Simulation summary

At the r2SCAN level, a Si vacancy with 4 N in place of 4 C beside it near the interface of SiO2 on the polar faces of 4H-SiC (3.2 Å deep in 4H-SiC, interface 1, Si-face (0001) 4H-SiC/SiO₂) (remark: one site in one model; not checked against measurements) shows a passivation reaction energy (negative if exothermic) exchanging atoms with N2 molecules and graphite (Fermi level at mid-gap of 4H-SiC) of -12.57 eV.